Calculated properties

Calculations on PtPdGeSi in Pmn2_1, #31 with PET-MAD-S 1.6 (machine-learned potential) (remark: without LO-TO splitting) yield a maximum zone-center phonon frequency (no LO-TO splitting) of 352 cm⁻¹.
Calculations on a slab model of the (010) surface of FeSb2 (≈13 Å thick, Sb → As substitution at the outermost Sb sites) with PBE yield a net magnetic moment μ of 0.32 Bohr magnetons per atom.
Calculations on VNbO4 in I41md with PBEsol yield an a-axis length of 6.627 angstrom, a lattice parameter c of 5.889 angstrom, a calculated density of 5.338 g/cm^3, a mean nearest-neighbor separation of 1.950 angstrom and a closest atom–atom distance of 1.943 angstrom.
Calculations on silicon on the arsenic site (site 3 of 3) in Ga3PAs2 in Pmm2, #25 (sublattice concentration 1/8) with r2SCAN (remark: doubtful) yield a calculated largest eigenvalue gap in the neighborhood of the Fermi level of 1.082 eV.
With BLYP, we obtain for ZnCdCr4S8 in F-43m, #216 a net magnetic moment μ of 0.86 Bohr magnetons per atom.
Calculations on the LaCo2Ge(11-20) surface in R-3m, #166 (8.1 Å thick film) with PBE yield a vacuum work function of 3.47 eV.
With PBE, we obtain for LiHg3 in P6_3/mmc, #194 (+1.2% biaxial strain in the (0001) plane) a D(E) averaged from about 0.4 eV below to about 0.4 eV above EF of 0.290 states/eV per atom.
With PBEsol, we obtain for the cubic AlP(1 1 0) surface (15.5 Å thick film) a mean nearest-neighbor separation of 2.349 angstrom, a distance between the top and bottom atomic planes of the slab of 13.91 angstrom and a closest atom–atom distance of 2.321 angstrom.
With PBE, we obtain for ScAl2N3 in P-3m1, #164 a calculated largest eigenvalue gap in the neighborhood of the Fermi level of 2.022 eV and a calculated ε(lowest unoccupied) − ε(highest occupied) of 2.022 eV.
Calculations on the (11-20) surface of Al2NP in R3m (6.9 Å film) with PBE+D3(BJ) yield an ionization potential of 5.25 eV.
Calculations on titanium on the bismuth site in LuBi2O4Cl in P4/mmm, #123 (12.5% Ti-doped) with LDA yield a net spin magnetisation per cell of 0.925 μ_B and a largest local magnetic moment (spin contribution) of 0.611 μ_B.
With MACE-MPA-0 (machine-learned potential), we obtain for a neutral Lu vacancy in LuPd3 in Pm-3m (32-atom cell, Lu-rich) a formation enthalpy of 5.10 eV.